DFT results

With MACE-MPA-0 (machine-learned potential), we obtain for B substituting for Si in SnSiO4 (Cmmm) (1 in 4) a substitution energy of 3.46 eV.
Calculations on W on the Nb site in HfNbCN (P3m1) (with 25% tungsten) with DFT (PBE) (remark: doubtful) yield a density of states within about 0.4 eV of the Fermi level of 0.269 states/eV per atom.
Calculations on Fe3Ni2 (I4/mmm) with DFT (PBE) yield a lattice constant a of 2.501 Å, a lattice constant c of 18.23 Å, a density of 8.297 g/cm³, a mean distance to the nearest neighbour of 2.501 Å and a shortest distance between two atoms of 2.501 Å.
With r2SCAN meta-GGA, we obtain for rock-salt BaO (Fm-3m) an electron effective mass of 0.48 electron masses. Measurements on BaO (phase not stated) find an electron mass of 0.86 m_e (500 to 700 K, polaron, Hall mobility).